Simulation summary

* NaCl-type yttrium monosulfide: RPBE (remark: not checked against measurements) product of bulk resistivity and electron mean free path, ρ₀λ, for constant mean free path 10.2 ×10⁻¹⁶ Ω m²